Computed values

Compound  Space group  Method  Mean interatomic distance between silver and its 5 nearest neighbouring atoms [Å]
Ba$_2$CuAgGe$_6$  #38  r2SCAN meta-GGA  2.676